First-principles data

PET-MAD-S 1.6+D3(BJ) (machine-learned potential) run on SrIn2N2 (space group P63/mmc), (11-20) surface, 3.5 Å film finished: surface energy = 0.91 J/m2